Calculated properties

Calculations on Ge–H bond oxidation in GeH(GeH3)2-H (germanium cluster model) by aqueous peracetic acid (PAA) (extra explicit H2O: 3, etchant: 1 mol/L, mechanism: one-step oxidation) with ωB97M-V/SMD//B3LYP-D4 (remark: this method missed its lab check) yield an electronic energy of the reactant complex relative to the separated reactants of -33.6 kJ/mol and an electronic energy of the product complex relative to the separated reactants of -400.0 kJ/mol.
With optB88-vdW//r2SCAN+rVV10, we obtain for the reaction O-H* + Si2H6 → O-SiH2(SiH3)* + H2 on amorphous Si2N2O substrate exposing 1.7 NH2, 3.4 OH and 3.4 NH sites per square nanometer (in-plane cell area 1.18 nm²) (remark: r2SCAN+rVV10 missed its lab check on barriers; its edge-sharing tetrahedra may be unusually reactive; one patch of a glass that a learned potential made; the slab has a lower form) an activation barrier (from the adsorbed state) of 1.46 eV and a transition-state energy (relative to the separated reactants) of 0.88 eV.